First-principles data

CaNbO2F (Pbcm) | r²SCAN | computed least direct gap 1.88 eV
IrZnTl2 (P42/mnm, tetragonal) | r²SCAN | shear modulus 45 GPa | Young's modulus 116 GPa
Ba2Ta2O7 (Cmcm, orthorhombic) | r²SCAN | electronic permittivity 4.32 | lowest optical vibration at Γ 20 cm⁻¹ | highest vibration at Γ, with the longitudinal shift 869 cm⁻¹ | mean frequency of the polar vibrations 24 cm⁻¹
dolomite-type MgSn(BO3)2 | r²SCAN | density 4.52 g/cm³ | energy above competing phases -22 meV/atom | cohesive energy 5.95 eV/atom
AlSi4As (Pmn21, orthorhombic) | r²SCAN | shear modulus 59 GPa | Young's modulus 144 GPa
Fe3CoNi2 (P-3m1, trigonal) | r²SCAN | volume 11 Å³ per atom
KCa3N12 (P6/mmm, hexagonal) | PBEsol | net magnetic moment 0.0 μB per atom
LuScAl2O6 (P21/m) | HSE06 | computed band gap 6.8 eV
Pt2GeS6 (P-31m) | r2SCAN+rVV10 | volume 20 Å³ per atom
ScC (P-6m2) | PBEsol | density 3.85 g/cm³ | states at Fermi level 0.32 per eV per atom [expt.: ScC (Fm-3m): density 3.59 g/cm³]
Zr3TaNi2 (Fd-3m, cubic) | r²SCAN | volume 18 Å³ per atom
NaLi3Ag2Sb2 (P-4m2) | r2SCAN with the gap of HSE06, with independent particles | film's extinction coefficient k at 365 nm 2.24 | film's refractive index n at 365 nm 4.04
SbSeS5 (P1, triclinic) | HSE06 | computed band gap 2.4 eV
Ni2SiO4 spinel, temperature: 300 | Boltzmann equation in r2SCAN+U+rVV10 (remark: without scattering by spins) | mean lattice thermal conductivity in r2SCAN+U with dispersion forces at 300 K 30.9 W/(m K) | lattice thermal conductivity in its worst direction at 300 K by the Boltzmann equation in r2SCAN+U 30.89 W/(m K) | ratio of the best direction's lattice thermal conductivity to the worst's at 300 K by the Boltzmann equation in r2SCAN+U 1.00
Ta2VWSe6 (P6322, hexagonal) | r²SCAN | shear modulus 58 GPa | Young's modulus 140 GPa
Cu6SnO8 (Fm-3m, cubic), temperature: 300, grain: 50 | r2SCAN+U (remark: without scattering by spins) | lattice thermal conductivity in its best direction at 300 K by the Boltzmann equation in r2SCAN+U 12.66 W/(m K) | mean lattice thermal conductivity with one isotope of each element at 300 K by the Boltzmann equation in r2SCAN+U 12.98 W/(m K) | lattice thermal conductivity along a at 300 K by the Boltzmann equation in r2SCAN+U 12.66 W/(m K) | lattice thermal conductivity along b at 300 K by the Boltzmann equation in r2SCAN+U 12.66 W/(m K) | lattice thermal conductivity along c at 300 K by the Boltzmann equation in r2SCAN+U 12.66 W/(m K)
KTmMo2O8 (Pbcn, orthorhombic) | HSE06 | density 4.69 g/cm³ | energy above competing phases 11 meV/atom
Sc2Cd2O (P4/nmm) | r2SCAN+rVV10 | shear modulus 33 GPa | Young's modulus 87 GPa
SnSe (P63mc, hexagonal), (11-21)-oriented surface | r²SCAN | surface energy 0.2 J/m²
ordered Mg3As1.5P0.5 (P-3m1, trigonal), temperature: 900, bands: hse06, carriers: electrons, doping: 19 | perturbation theory (r2SCAN) | electronic permittivity, as AMSET was given it 8.6
Cs3AsTe3 (R3m, rhombohedral) | r2SCAN+rVV10 | lattice thermal conductivity along a at 300 K by the Boltzmann equation in r2SCAN 0.30 W/(m K) | lattice thermal conductivity along b at 300 K by the Boltzmann equation in r2SCAN 0.30 W/(m K) | lattice thermal conductivity along c at 300 K by the Boltzmann equation in r2SCAN 0.81 W/(m K) | free path beyond which half of the heat is carried at 300 K by the Boltzmann equation in r2SCAN 5.7 nm | mean lattice thermal conductivity with one isotope of each element at 300 K by the Boltzmann equation in r2SCAN 0.47 W/(m K) | share of the heat-carrying phonons' scattering that is by four-phonon collisions at 300 K by the Boltzmann equation in r2SCAN 10.9 %
TiFe4Co2Al2Si3 (P-3m1), (10-14) surface, no spin | r²SCAN | work function 4.8 eV
Mg2HgCdS4 (I-42m), (001) surface | r²SCAN | surface energy 0.5 J/m²
Sn3W2O9 (P-1), (001) surface | r²SCAN | surface energy 0.2 J/m²